Simulation summary

According to r²SCAN with HSE06 band edges, interstitial Mo in beta-Ga2O3 (space group C2/m) (with the pure elements as reservoirs) (remark: a lower state may be missing; an unsure finite-size correction; not checked against measurements) has a defect formation energy with E_F halfway between the VBM and CBM of 1.33 eV and a most stable charge state with the Fermi level at midgap of 4 e. At the r²SCAN-D4//ωB97X-D3(BJ) level, the gas-phase bond fission of RhOI yielding RhO + I (remark: not checked against measurements) shows a bond dissociation energy at 0 K of 2.52 eV. At the binary-encounter-Bethe (BEB) theory on Hartree-Fock orbitals with an ωB97M-V threshold level, gaseous ZrH2 (name: zirconium dihydride) (remark: not checked against measurements; Hartree-Fock's electronic state may differ from DFT's) shows an electron-impact ionisation rate coefficient for Maxwellian electrons at kT = 2 eV of 9.4e-16 m³/s, an electron-impact ionisation rate coefficient for Maxwellian electrons at kT = 3 eV of 4.8e-15 m³/s, an electron-impact ionisation rate coefficient for Maxwellian electrons at kT = 5 eV of 2.1e-14 m³/s and an electron-impact ionisation rate coefficient for Maxwellian electrons at kT = 10 eV of 7.4e-14 m³/s. According to transition-state theory on HSE06-D3(BJ)//r²SCAN+rVV10, the etch step *Ga + *OH + HCl(g) → *Ga-Cl + H2O(g) (HCl turning OH into H2O) on (0001)-oriented GaN whose top Ga sites are 75% OH-covered and otherwise H₂O-covered (lateral cell area of 1.05 nm²) (remark: not checked against measurements; a higher saddle may lie on the way; other bonds change too; the polar slab has an unscreened field; the products lie above the transition state; the saddle covers only a later part of the step; the saddle may be that of another motion; the surface is metastable, as it has a lower form) has a base-10 logarithm of the forward rate per unoccupied site in s⁻¹, from the gas at 1 Torr, 600 °C of 3.7, a log10 of the rate constant for crossing the barrier from the initial state, in s⁻¹, at 25 °C of 10.5, a log10 of the rate constant for crossing the barrier from the initial state, in s⁻¹, at 250 °C of 11.3 and a log10 of the rate constant for crossing the barrier from the initial state, in s⁻¹, at 600 °C of 11.7. At the HSE06 ΔSCF on r²SCAN geometries level, the nearest metal to an H on metal at an O vacancy holding two H (charge +2) in amorphous indium gallium zinc oxide with an atomic ratio of In:Ga:Zn = 1:3:6 (remark: not checked against measurements; a learned potential made the glass; some sites aren't minima in HSE06; some sites include a lasting rearrangement of the glass) shows a 1σ scatter in ΔE_B(Ga 2p) over 4 sites where the atom is Ga of 0.26 eV. According to binary-encounter-Bethe (BEB) theory on Hartree-Fock orbitals with an ωB97M-V threshold, gaseous SiHClBrI (name: bromochloroiodosilane) (remark: not checked against measurements) has a total ionisation cross section σ_ion for 10 eV electrons of 0.00214 Å², a total ionisation cross section σ_ion for 12 eV electrons of 0.651 Å², a total ionisation cross section σ_ion for 15 eV electrons of 2.81 Å², a total ionisation cross section σ_ion for 20 eV electrons of 6.69 Å², a total ionisation cross section σ_ion for 30 eV electrons of 11.4 Å² and a total ionisation cross section σ_ion for 50 eV electrons of 14.6 Å². According to LAK ΔSCF on r²SCAN geometries, an O atom (of a hydroxyl; neighbours Zn at 2.02 Å (which has 4 O), In at 2.15 Å (6 O), In at 2.46 Å (6 O); H at 0.969 Å; 0.97 Å from the defect) at interstitial H (charge +1; as a hydroxyl; nearest metals Zn at 2.4 Å, In at 2.6 Å, In at 2.7 Å, In at 2.8 Å and In at 2.8 Å) in melt-quenched amorphous InGaZnO₄ (quench rate 3 K/ps) (remark: a learned potential made the glass; without the cell's charged background, about 0.2 eV higher per unit of positive charge) has an O 1s core-level binding energy shift relative to the O average in the defect-free film of 1.88 eV. At the PBE0-D3(BJ)//ωB97X-D3(BJ) level, the gas-phase dissociative ionization e⁻ + RhCp(PH3) → Rh(PH3) + Cp⁺ + 2 e⁻ (remark: not checked against measurements; a ground state's spin is unsure) shows an E_th (thermochemical, 0 K) of 11.12 eV. According to r²SCAN molecular dynamics, the N primary knock-on atom (PKA) in Si₃N₄ (β-Si₃N₄ structure, PKA off the threefold axes with 3 Si neighbors, 182-atom supercell, 0 K, recoil toward one neighbor at ~3° to that bond axis, 3° from the direction to a bonded neighbor, 90° from the c axis, impact parameter 0.1 Å with the Si atom 1.7 Å ahead, single trajectory, PKA energy 46.9 eV) has a time of maximum potential energy of 57.2 fs, a PKA displacement at the potential energy maximum of 0.91 Å, a d_min(N–N) reached in the cell of 1.35 Å, a minimum N–Si distance reached in the cell of 1.00 Å and a d_min(Si–Si) reached in the cell of 2.10 Å. According to RPBE//rev-vdW-DF2, the surface reaction CCHCHCHCHO_ads → CCHCHCHCO_ads + H_ads on single-crystal Ni(111) has an energy barrier for the surface reaction from the adsorbed initial state of 0.63 eV. According to r²SCAN+rVV10 + harmonic transition-state theory on rescaled r²SCAN geometries and vibrations, H migration by the interstitial mechanism in Mo2C (space group Pbcn) (no tunneling, in the fastest direction, along [001]) (remark: not checked against measurements) has a log₁₀[D(100 °C)/(m² s⁻¹)] of -14.8, a log₁₀[D(400 °C)/(m² s⁻¹)] of -11.0, a log₁₀[D(800 °C)/(m² s⁻¹)] of -9.3, an Arrhenius activation energy E_a of diffusion at 400 °C of 0.62 eV and a common logarithm of the diffusion frequency factor D₀ in m²/s at 400 °C of -6.3. According to optB88-vdW//rev-vdW-DF2, an adlayer of CN on Si-terminated Mo5Si3(110) (1.01 nm² cell) (remark: not checked against measurements) has an average formation energy per adsorbate at a coverage of 1.0 nm⁻², relative to gas-phase CH₄, NH₃ and H₂ of 1.79 eV, an average formation energy per adsorbate at a coverage of 3.0 nm⁻², relative to gas-phase CH₄, NH₃ and H₂ of 1.88 eV, an average formation energy per adsorbate at a coverage of 5.0 nm⁻², relative to gas-phase CH₄, NH₃ and H₂ of 2.21 eV, an average formation energy per adsorbate at a coverage of 6.0 nm⁻², relative to gas-phase CH₄, NH₃ and H₂ of 2.32 eV and an average formation energy per adsorbate at a coverage of 7.0 nm⁻², relative to gas-phase CH₄, NH₃ and H₂ of 2.41 eV. At the r²SCAN+rVV10 level, a single Al atom adsorbed on unsupported monolayer h-BN with an O-substituted B vacancy (3 rim sites occupied by O) (at the transition state for crossing the sheet) shows a ΔE_def(sheet) of 6.57 eV. According to RPBE + defect scattering theory, a Pd dopant on a Co site in CoSi (space group P2₁3, no. 198) (remark: not checked against measurements; only the initial slope, as a whole at.% may add far less; may not be converged with the cell's size) has a dilute-limit defect resistivity per at.% of 54.6 μΩ cm per at.%. According to ωB97X-D3(BJ), the gas-phase reaction MoH2Cp2 + SiH3OSiOSiH3 → MoH(SiH(OSiH3)2)Cp2 (second reactant: a molecular model of a twofold Si, which is a silylene; surface modeled: silica) has an internuclear separation of the reacting Mo–H bond in the first reactant of 1.67 Å, a Mo-H Mayer BO (reacting bond, reactant 1) of 0.84 and an atomic charge of Mo in the first reactant from Hirshfeld population analysis of 0.35 e. At the PBEsol on r²SCAN+rVV10 geometries level, a free-standing Hf₀.₅Zr₀.₅O₂ slab (parent phase: polar orthorhombic Pca21, orientation: (001), cation layers: 4) (P ∥ c, alternating Hf/Zr planes, 2 H₂O(ads) per face and 1 H⁺ moved (P+ face → P− face) per 26 Å²) (remark: not checked against measurements) shows an E_surf (mean of both faces, relative to the crystal and free H2O at 0 K) of -0.29 J m-2, an energy above the monoclinic bulk (space group P21/c), with H₂O referenced to the free molecule at 0 K of -65.0 meV per cation and an energy of the uncleaved crystal above the bulk monoclinic phase (space group P21/c) of 55.8 meV per cation.